Calculated properties

According to HSE06, the (100) surface of CaBiO2I (I4mm) (4.0 Å film) has a theoretical direct band gap of 3.424 eV.
According to HISS, a (010) slab of orthorhombic ordered Cd0.8Hg0.2S0.8Se0.2 (Imm2) (film 6.3 angstroms in thickness) has a theoretical direct band gap of 2.470 eV.
According to HISS, a (11-20) slab of trigonal BaBePH (P3m1) (film 9.9 angstroms in thickness) has a theoretical direct band gap of 2.554 eV.
According to LDA, monoclinic CdGa2GeO6 (C2/c) has a theoretical direct band gap of 1.753 eV.